First-principles data

HSE06+D3 predicts that Mn3SeS2 (space group I4/mmm) has a calculated smallest direct gap of 2.76 eV and a D$_{calc}$ of 4.85 g cm⁻³.

HSE gives triclinic Pb$_{3}$P$_{4}$O$_{13}$ (space group P$\bar{1}$) a calculated smallest direct gap of 5.52 eV.

In the lab, RbF (Fm-3m) shows a band gap of 10.3 eV (NaCl structure). HSE gives rock-salt RbF (space group Fm-3m) a calculated smallest direct gap of 7.78 eV.

HSE gives orthorhombic AlZn$_{2}$SbTe$_{2}$ (space group Imm2) a calculated smallest direct gap of 2.25 eV.

r²SCAN predicts that CaP2O6 (space group Pbca) (no spin) has a calculated smallest direct gap of 6.41 eV.

Experiment gives TiZn2O4 (cubic inverse spinel, Fd-3m) an optical gap of 3.56 eV (direct Tauc plot, phase assigned within multiphase powder, diffuse reflectance Tauc plot). r²SCAN gives tetragonal TiZn$_{2}$O$_{4}$ a calculated smallest direct gap of 2.79 eV.

r2SCAN+D4 predicts that rhombohedral AlSbO$_{3}$ (space group R$\bar{3}$) has a calculated smallest direct gap of 3.98 eV.

HSE gives orthorhombic Zn$_{2}$NaKP$_{2}$ (space group Pmma) a calculated smallest direct gap of 1.62 eV.